When a pair of neutral S and Sr atoms in vacuum (lowest-energy state found, with respect to the isolated atoms) is calculated with scalar-relativistic CCSD(T) (remark: not checked against measurements), the interaction energy at a separation of 1.1 Å is 83.06 eV, the interaction energy at a separation of 1.2 Å is 54.67 eV, the interaction energy at a separation of 1.3 Å is 36.40 eV, the interaction energy at a separation of 1.4 Å is 24.77 eV, the interaction energy at a separation of 1.5 Å is 16.83 eV and the interaction energy at a separation of 1.6 Å is 11.18 eV.

We ran ωB97M-V//ωB97X-D3(BJ) on gaseous Ti(OEt)3 (name: triethoxotitanium) and found that its Ti 3d character of the excess-electron orbital in the relaxed anion is 67 %, its Ti 4s character of the excess-electron orbital in the relaxed anion is 28 % and its √⟨r²⟩ of the excess-electron orbital at the anion's equilibrium structure is 1.9 Å.

We ran scalar-relativistic r2SCAN on a pair of neutral Ag and Pt atoms in vacuum (unrestricted formalism, lowest electronic state obtained) and found that its excess of α over β electrons at an interatomic distance of 0.4 Å is 3, its excess of α over β electrons at an interatomic distance of 0.6 Å is 1, its excess of α over β electrons at an interatomic distance of 0.7 Å is 1, its excess of α over β electrons at an interatomic distance of 0.8 Å is 1, its excess of α over β electrons at an interatomic distance of 0.9 Å is 1 and its excess of α over β electrons at an interatomic distance of 1 Å is 1.

We ran DFT-r2SCAN on a Ga atom (bonded to 4 O; to 5 O without the defect; 3.70 Å from the defect) at interstitial H (charge -1; as a hydroxyl; nearest metals Zn at 2.4 Å, Ga at 2.4 Å, Ga at 2.9 Å, Ga at 3.1 Å and Ga at 3.6 Å) in non-crystalline Ga-Zn oxide of metal composition Ga:Zn = 5:1 (remark: not checked against measurements; a learned potential made the glass; metals trap two of the electrons, and in HSE06 such forms are almost never as stable as charge +1; includes a lasting rearrangement of the glass; without the cell's charged background, about 0.2 eV higher per unit of positive charge; with the core hole its sign may differ) and found that its initial-state Ga 1s core-level binding energy shift relative to the Ga average in the defect-free film is 0.28 eV and its Ga 1s BE shift (initial state only, same atom, defective minus pristine) is -0.02 eV.

When the gas-phase dissociative electron attachment e⁻ + ScCl2(OEt) → ScCl(OEt)⁻ + Cl is calculated with PBE0-D3(BJ)//ωB97X-D3(BJ) (remark: not checked against measurements), the 0 K thermochemical threshold energy is 4.33 eV.

When Pd₅Al [Pnma] is calculated with RPBE//rev-vdW-DF2 (remark: counts from a falsely ferromagnetic state of an element), the formation enthalpy at 298 K including harmonic vibrational contributions is -0.450 eV/atom.

When PH₃/Ta(110), clean surface (coverage 0.81 per nm², reacted: split into P (on Ta) and 3 × H (on Ta), 3 P-H bonds opened) is calculated with r2SCAN+rVV10, the length of the shortest adsorbate-to-surface P-Ta bond is 2.43 Å and the length of the shortest adsorbate-to-surface H-Ta bond is 1.96 Å.

When the point defect As_O in α-Ga₂O₃ (1×10²⁰ cm⁻³ of defects in the -1 charge state, neglecting phonon-carrier scattering) is calculated with r2SCAN + T-matrix and Boltzmann transport (remark: this method missed its lab check on dopants that give free carriers), the avg. phonon-defect scattering rate (ΔM only, f = 1.5 THz) is 0.18 ns⁻¹, the avg. phonon-defect scattering rate (ΔM only, f = 2 THz) is 0.61 ns⁻¹, the avg. phonon-defect scattering rate (ΔM only, f = 3 THz) is 4.1 ns⁻¹, the avg. phonon-defect scattering rate (ΔM only, f = 4 THz) is 12 ns⁻¹, the avg. phonon-defect scattering rate (ΔM only, f = 6 THz) is 18 ns⁻¹ and the avg. phonon-defect scattering rate (ΔM only, f = 8 THz) is 18 ns⁻¹.

When fluorinated wz-ZnO(0001) (5.6 μ-F/nm²) + 1.8 adsorbed HF/nm² (1.08 nm² surface cell) is calculated with r2SCAN+rVV10 (remark: a rebuilt layer, which a real surface needn't reach; the polar slab has an unscreened field), the mean QTAIM (Bader) atomic charge in the starting surface, surface Zn subsequently bonded to 1 added F is 1.32 e, the post-modification mean Bader charge of surface Zn bound to 1 added F is 1.37 e, the average bond length d_avg of unbroken back bonds to F and O (pre-modification, surface Zn that bonds to 1 added F) is 2.004 Å and the mean bond length of the unbroken Zn–F and Zn–O backbonds after surface modification (surface Zn bound to 1 of the added F atoms) is 2.026 Å.

When the protolytic cleavage of a ligand from Rh(CH₂CHCH₂)₃ by CH₃CH(CH₃)OH yielding Rh(CH₃CH(CH₃)O)(CH₂CHCH₂)₂ and CH₃CHCH₂ in the gas phase is calculated with transition-state theory with Eckart tunneling on PBE0-D3(BJ)//ωB97X-D3(BJ) (remark: the same calculation in ωB97M-V missed its lab check on rates), the decadic logarithm of the reaction rate constant in cm³ per molecule per second at 100 °C in the high-pressure limit is -23.7, the decadic logarithm of the reaction rate constant in cm³ per molecule per second at 200 °C in the high-pressure limit is -22.1, the decadic logarithm of the reaction rate constant in cm³ per molecule per second at 300 °C in the high-pressure limit is -21.1 and the decadic logarithm of the reaction rate constant in cm³ per molecule per second at 400 °C in the high-pressure limit is -20.4.

We ran rev-vdW-DF2 with spin-orbit coupling on the ML PtS₂/ML Ga₂S₃ vdW heterostructure (Ga₂S₃ in the polar α-In₂Se₃ phase) (cells: 1×1 on 1×1, polar layer: strained to match, dipole toward PtS₂, fourfold side at the interface) (remark: not checked against measurements) and found that its theoretical E_g is 0.84 eV.

When the Oᵢ–Si_Hf center in m-HfO₂ (charge +1, spin 1/2, about C1 symmetry, nucleus: O with 4 Hf at 2.12 to 2.24 Å, 3.58 Å from the atom with the most spin) is calculated with DFT-HSE06, the smallest-magnitude principal value of the ¹⁷O hyperfine tensor is -1.59 MHz, the principal component of A(¹⁷O) with the second-largest magnitude is -1.64 MHz, the ¹⁷O principal hyperfine coupling constant (largest in magnitude) is -11.1 MHz and the core spin-polarisation contribution to A_iso(¹⁷O) is 2.46 MHz.

When wurtzite Zn0.67Mg0.33O with Ca on 4.17% of the cation sites (stress-free, one quasi-random Zn30Mg16Ca2O48 cell, single domain) is calculated with DFT-r2SCAN (remark: the same calculation in r2SCAN+rVV10 missed its lab check), the piezoelectric coefficient d33 is 17.2 pm/V, the piezoelectric coefficient d31 is -7.7 pm/V, the piezoelectric coefficient d15 is -10.5 pm/V and the thin-film piezoelectric coefficient d33,f along c, substrate-clamped is 8.28 pm/V.

When an O atom (bonded to 3 In and 1 Zn; to 2 In and 1 Zn without the defect; 3.59 Å from the defect) at an O vacancy (charge 0; the missing O was bonded to 3 In and 1 Zn; nearest metals In at 2.0 Å, In at 2.4 Å, Zn at 2.6 Å, In at 2.8 Å and Zn at 3.4 Å) in non-crystalline In-Zn oxide of metal composition In:Zn = 1:1 is calculated with LAK on r2SCAN geometries (remark: such values missed their lab check; a learned potential made the glass), the ¹⁷O C_Q is 3.20 MHz.

When Ta in place of Hf paired with N in place of O at the 180° domain wall on (010) in polar orthorhombic (Pca21) HfO2 (for a complex in the 0 charge state at (0, 0, 0) and (0.25, -0.25, 0.25) of the nonpolar parent cell, one per 53 Å² of wall, 3-fold oxygen site, tetragonal distortion unreversed, polar layers in registry) is calculated with HSE06 on r2SCAN+rVV10 geometries (remark: not checked against measurements), the defect–wall interaction energy, with attraction counted as positive is 0.106 eV and the magnitude of the energy change of the defect from one domain to the other is 0.492 eV.

When the reaction CHCHCHCO* → CCHCHCO* + H* on Ru(0001) is calculated with r2SCAN+rVV10//rev-vdW-DF2 (remark: the same calculation in rev-vdW-DF2 missed its lab check), the reaction barrier measured from the adsorbed reactant is 0.26 eV.

We ran DFT-r2SCAN on the recoil ejection of O from the surface of rearranged form of amorphous SiO2 with OH (O recoil perpendicular to and away from the surface, site 1.59 Å below the outermost atom, 2 O–Si surface bonds, cell area 1.45 nm², 0 K) (remark: not checked against measurements; a learned potential made the glass) and found that its energy cost of removing a neutral oxygen atom with all atomic positions fixed is 9.31 eV.

We ran r2SCAN on r2SCAN+rVV10 geometries on the reaction Ti-O + H2O → Ti-OH + H-O of one molecule with one Ti-O bond in vitreous TiO₂ (scission of a representative 2.02 Å bond, with 6 O around the attacked titanium and 3 Ti around the leaving oxygen, whose other bonds lie 101° and 138° from it) (remark: barely checked against measurements; a learned potential made the glass; other bonds change too; probably about 0.2 eV too low, to judge by coupled cluster on molecules; the search is unsure in glasses with a metal; includes the molecule's move from another atom, where it may react more easily; the attacked bond doesn't fully break; a higher saddle may lie on the way) and found that its barrier to reaction from the molecule's energetically most favourable state beside the bond is 0.47 eV.

We ran a collision-limit estimate on PBE0-D3(BJ) on the gas-phase reaction GeHMe3 → GeMe3 + H (remark: not checked against measurements) and found that its upper bound on log10(k∞/s⁻¹) at 200 °C is -21.1, its upper bound on log10(k∞/s⁻¹) at 300 °C is -14.5 and its upper bound on log10(k∞/s⁻¹) at 400 °C is -9.8.

When a Zn atom (neighbours O at 1.89, 1.91, 2.05 and 2.05 Å; nearest metal Ga at 2.80 Å; 3.63 Å from the defect) at an O vacancy (charge +2; the missing O was bonded to 2 Ga and 2 Zn; nearest metals Ga at 1.8 Å, Zn at 2.3 Å, Zn at 2.6 Å, Ga at 2.6 Å and Zn at 3.0 Å) in amorphous Ga-Zn oxide (Ga:Zn = 2:1) is calculated with LAK on r2SCAN geometries (remark: such values missed their lab check; a learned potential made the glass; includes a lasting rearrangement of the glass), the C_Q(⁶⁷Zn) is -25.8 MHz and the electric field gradient asymmetry parameter is 0.73.

We ran ωB97M-V//ωB97X-D3(BJ) on the gas-phase dissociative ionization e⁻ + La(OMe)2 → La(OMe)⁺ + OCH3 + 2 e⁻ (remark: not checked against measurements) and found that its 0 K thermochemical threshold energy is 9.81 eV.

When an O atom (bonded to 2 In and 2 Ga; to 2 In and 1 Ga without the defect; 3.95 Å from the defect) at interstitial H (charge -1; as a hydroxyl; nearest metals Zn at 2.4 Å, In at 2.7 Å, In at 2.8 Å, Ga at 2.8 Å and Ga at 3.0 Å) in amorphous multicomponent oxide with In, Ga and Zn cations in a mole ratio of 1:3:2 is calculated with LAK on r2SCAN geometries (remark: such values missed their lab check; a learned potential made the glass; it may ionize in a larger cell; metals trap two of the electrons, and in HSE06 such forms are almost never as stable as charge +1), the ¹⁷O C_Q is -2.50 MHz.

When gaseous Sn(iPr)(NMe2)3 (name: tris(dimethylamido)(isopropyl)tin) is calculated with PBE0-D3(BJ)//ωB97X-D3(BJ) (remark: not checked against measurements), the vertical ionization potential is 7.02 eV, the AIE is 6.73 eV, the EA_adiab is 0.09 eV and the VDE of the anion is 1.19 eV.

We ran LDA on r2SCAN+rVV10 geometries on a substrate-free Hf₀.₅Zr₀.₅O₂ film with a thickness of 6 cation layers, cut parallel to the (100) plane of the polar Pca21 crystal (spontaneous polarization along c, Hf/Zr/Hf/Zr plane sequence, top and bottom surfaces each with 2 H₂O added per 26 Å²) (remark: not checked against measurements; sensitive to the arrangement of H) and found that its E_vac(P+ face) − E_vac(P− face) is 0.19 eV.

When a bilayer of GaSe-type In2SSe (Se-In-In-S from the bottom) on InSe in AbbA CbbC stacking (stacking sequence read from the bottom up, capital letters denote anions, lattice-matched by strain) is calculated with HSE06-D3(BJ) on r2SCAN+rVV10 geometries (remark: not checked against measurements; sensitive to the layer spacing, which this method didn't relax), the energy relative to AbbA BaaB stacking is -8.00 meV per unit cell.

When the short-circuited WN/wz-AlN/WN heterostructure (W-terminated electrodes, all layers (0001)-oriented) (8-cation-plane slab, WN in the NiAs structure epitaxially strained to the slab, atomically abrupt contacts, no domain walls) is calculated with r2SCAN+rVV10 (remark: not checked against measurements), the polarization along the film normal for the mid-film geometry at zero electric field, with respect to the layered hexagonal structure is 137.1 μC/cm2, the mid-film electric displacement is 138.9 μC/cm2, the ε_zz at the film center (relative to bulk at the same in-plane lattice) is 0.2 % and the avg. out-of-plane polar cation–anion offset (bulk) is 0.59 Å.

We ran r2SCAN + a Boltzmann size-effect model on B2 PdAl [Pm3̄m] (J ∥ [100] on (001), single crystal, Fuchs-Sondheimer-type diffuse surfaces with p = 0) (remark: not checked against measurements; its bulk resistivity comes from a calculation that missed its lab check) and found that its 295 K resistivity of a 5 nm-thick film is 17.1 μΩ·cm, its 295 K resistivity of a 10 nm-thick film is 12.7 μΩ·cm and its 295 K resistivity of a 20 nm-thick film is 10.1 μΩ·cm.

We ran r2SCAN ΔSCF on the Hᵢ–P_N center in wurtzite GaN (charge +1, atom: Ga with 2 N at 1.85 Å, 1 H at 1.90 Å and 1 P at 2.18 Å, 1.9 Å from the defect) (remark: such values missed their lab check, which had only other elements) and found that its Ga 2p core-level shift (CLS) referenced to the ideal bulk crystal is 1.16 eV, its Ga 2p initial-state CLS vs. defect-free bulk is 1.50 eV and its screening contribution to the Ga 2p binding-energy shift with respect to the pristine crystal is -0.34 eV.

We ran rev-vdW-DF2//r2SCAN+rVV10 on the etch step CF4(g) → CF3 (on 1 Ni) + F (on 1 Si) (CF4 breaking its C-F bond) on bare NiSi(010) slab (Miller indices referred to the Pnma cell with b shortest) (1.13 nm² surface cell) (remark: not checked against measurements; the surface is metastable, as it has a lower form) and found that its E_ads of the reactant prior to reaction (more negative = stronger binding) is -0.14 eV and its ΔE_rxn (separated reactants → product) is -1.56 eV.

We ran rev-vdW-DF2 on r2SCAN+rVV10 geometries on single silver adatom on an unsupported perfect monolayer of h-BN (remark: not checked against measurements) and found that its out-of-plane migration barrier through the layer from the landing site is 8.56 eV.

We ran PBEsol + dilute-defect thermodynamics on TiSi₂ [Fddd] (Ti excess of 0.2 at.%, cell axes labeled in order of increasing length) (remark: the same calculation in r2SCAN missed its lab check on diffusion in compounds) and found that its apparent activation energy for diffusion parallel to c by the Si vacancy mechanism at 300 °C, formation and migration energies combined is 2.63 eV, its apparent activation energy for diffusion parallel to c by the Ti vacancy mechanism at 300 °C, formation and migration energies combined is 8.05 eV, its E_a,eff for Si_i-mediated diffusion along [001] at 300 °C (formation + migration) is 3.67 eV and its E_a,eff for Ti_i-mediated diffusion along [001] at 300 °C (formation + migration) is 3.34 eV.

When Mg_In-H complex near the a-HfO₂/a-In₂O₃ interface (at a depth of 3.0 Å in amorphous In₂O₃ from interface 1) is calculated with DFT-HSE06 (remark: one site in one model; includes a wider rearrangement of the stack; its depth differs with its charge; not checked against measurements), the H binding energy with E_F at the valence band edge of a-In₂O₃ (free-atom reference, positive = bound) is 6.10 eV and the energy released on binding a free H atom, with the Fermi level at mid-gap of amorphous In₂O₃ is 5.08 eV.